First-principles data

| formula | space group | case | theory | shortest B-As distance (among the unstrained crystal's neighbours, at the highest stress) [Å] | longest B-As distance (among the unstrained crystal's neighbours, at the highest stress) [Å] |
|---|---|---|---|---|---|
| BAs | F-43m | in tension along [221], other stresses relaxed | r²SCAN | 2.07 | 2.37 |